Simulation summary

Compound; Symmetry; Theory; Volume [Å³ per atom]
Ga6AlAsSb6; No. 44; SG4; 27.5